Task: estimate the PBEsol result for Pd2S (space group P63/mmc).
Answer: DOS within ~0.4 eV of E_F 0.562 states/eV per atom, G_H 34.79 GPa, Young's modulus (Voigt–Reuss–Hill average) 97.20 GPa, elastic modulus C11 175.9 GPa, elastic modulus C12 142.0 GPa and elastic modulus C13 139.7 GPa

Task: estimate the HSE06 result for stannite Cu2CdGeS4.
Answer: density 4.549 g/cm³, mean nearest-neighbor separation 2.298 Å, unit-cell parameter a 5.520 Å, cell length c 10.55 Å and mean S–neighbor distance (4 nearest neighbors) 2.361 Å
As measured, Cu2CdGeS4 (orthorhombic, Pmn21) has a density of 4.6 g/cm³ (calculated from X-ray cell).

Task: estimate the MS-B86bl result for a sheet of BSe (two monolayers stacked with a 180° twist, selenium above selenium).
Answer: calculated direct gap E_g,dir 3.474 eV

Task: estimate the r²SCAN+SOC result for intermetallic IrRh2Al3 (space group P4/mmm, tetragonal).
Answer: DOS within ~0.4 eV of E_F 0.292 states/eV per atom

Q: What does LDA give for intermetallic Pt4CuAuIn2 (space group P4/mmm, tetragonal) ((1,1) superlattice)?
A: The DOS within ~0.4 eV of E_F is 0.279 states/eV per atom.

Task: estimate the HSE12 result for a sheet of calcium indium sulfide (Ca2In2S5) (two monolayers stacked with a 180° twist, sulfur above sulfur).
Answer: calculated band gap 2.11 eV

Q: What does r2SCAN give for Ti4In (space group Immm)?
A: The unit-cell parameter a is 3.069 Å, the length of lattice vector b is 3.935 Å, the cell length c is 14.99 Å, the density is 5.621 g/cm³, the mean nearest-neighbor separation is 2.843 Å and the mean Ti–neighbor distance (12 nearest neighbors) is 2.941 Å.

Q: What does LDA give for intermetallic W2Pt2AlCu (space group P4mm, tetragonal) ((1,1) superlattice) (remark: doubtful: it includes the strain energy of another functional's geometry)?
A: The formation energy is -0.26 eV/atom.

Q: What does r2SCAN give for TiPtSi (space group Pnma)?
A: The formation energy is -1.08 eV/atom.

Q: What does vdW-DF-C09 give for Y10BC (space group P2/m, monoclinic) ((1,1) superlattice)?
A: The DOS within ~0.4 eV of E_F is 1.405 states/eV per atom.

Q: What does PBEsol give for intermetallic Sr2Al2Sn3 (space group C2/m, monoclinic)?
A: The DOS within ~0.4 eV of E_F is 0.422 states/eV per atom.

Q: What does PBEsol give for intermetallic CuAuAgIn (space group Pmm2, orthorhombic) ((1,1) superlattice)?
A: The DOS within ~0.4 eV of E_F is 0.310 states/eV per atom.

Q: What does PET-OMat-S (machine-learned potential) give for intermetallic Y2AuMg (space group Fm-3m, cubic)?
A: The volume is 24.9 Å³ per atom.

Q: What does r2SCAN give for ZrTiPt2Ni2Cd2 (space group P-4m2, tetragonal) ((1,1) superlattice)?
A: The DOS within ~0.4 eV of E_F is 0.649 states/eV per atom.

Q: What does HSE06 give for zeta-phase Ta4C3?
A: The formation energy is -0.79 eV/atom.

Task: estimate the r2SCAN result for Cu4Ge2Se3S3 (space group Pmm2, orthorhombic) ((2,2) superlattice).
Answer: volume 19.9 Å³ per atom

Q: What does PBEsol give for BiInAsP (space group R3m, rhombohedral) ((4,4) superlattice)?
A: The formation energy is 0.08 eV/atom.

Q: What does PBEsol give for BaSrMg2P2H2 (space group P3m1, trigonal) ((1,1) superlattice)?
A: The elastic modulus C33 is 39.09 GPa, the elastic modulus C44 is 40.87 GPa, the Voigt-Reuss-Hill Poisson ratio ν_VRH is 0.229, the polycrystalline longitudinal sound velocity is 4.839 km s⁻¹, the aggregate shear-wave velocity V_S is 2.868 km s⁻¹ and the θ_D from elastic constants is 353.0 K.

Task: estimate the MACE-MPA-0+D3(BJ) (machine-learned potential) result for RbKH2S2O6 (space group P-1, triclinic) ((2,2) superlattice).
Answer: volume 14.8 Å³ per atom

Q: What does HSE06 give for SnGeS4 (space group P2221) (2 + 2 superlattice)?
A: The calculated band gap is 3.43 eV.

Task: estimate the HSE06 result for intermetallic LaCoGa2Bi (space group P4/mmm, tetragonal).
Answer: volume 22.5 Å³ per atom

Q: What does HSE06 give for Cd2Mg4S2Te3Se (space group Cm, monoclinic)?
A: The calculated band gap is 1.90 eV.

Task: estimate the r²SCAN+D3(BJ) result for Ga2AlInSe2S2 (space group P3m1, trigonal) ((1,1) superlattice).
Answer: hole eff. mass (directional harmonic avg.) 0.432 m_e

Task: estimate the PBEsol result for intermetallic Ti4Fe3Ir (space group P4/mmm, tetragonal).
Answer: formation energy -0.57 eV/atom

Q: What does PBEsol give for AlGaTeSSe (space group Cc, monoclinic) ((1,1) superlattice)?
A: The hole eff. mass (directional harmonic avg.) is 0.605 m_e.

Q: What does EV93 give for potassium sodium niobium oxide (KNaNb2O6) (space group P4mm, tetragonal) ((2,2) superlattice)?
A: The median energy of optical transitions is 5.635 eV.

Task: estimate the r2SCAN result for magnesium niobium carbide (MgNb2C) (space group R-3m, rhombohedral).
Answer: density 5.752 g/cm³, mean nearest-neighbor separation 2.416 Å, unit-cell parameter a 3.135 Å, cell length c 22.60 Å and mean Nb–neighbor distance (3 nearest neighbors) 2.178 Å

Task: estimate the HSE12s result for tantalum niobium sulfide (TaNbS4) (space group P-3m1, trigonal) ((2,2) superlattice).
Answer: DOS within ~0.4 eV of E_F 0.433 states/eV per atom

Task: estimate the r2SCAN result for Mo3MnInSnC2 (space group P3m1, trigonal) ((2,2) superlattice).
Answer: DOS within ~0.4 eV of E_F 0.575 states/eV per atom, DOS spin polarization near E_F -16.14 % and largest atomic spin magnetic moment 2.616 μB

Q: What does MS-PBEl give for intermetallic Nb2MoRu4Ag (space group P4/mmm, tetragonal)?
A: The DOS within ~0.4 eV of E_F is 0.759 states/eV per atom.

Task: estimate the r²SCAN+D3(BJ) result for ZrSnSSe3 (space group Cm).
Answer: mean Sn–neighbor distance (6 nearest neighbors) 2.673 Å

Task: estimate the SCAN result for calcium zinc cadmium phosphide (Ca2ZnCdP2) (space group Cm, monoclinic) ((1,1) superlattice).
Answer: conduction-band effective mass 0.38 m_e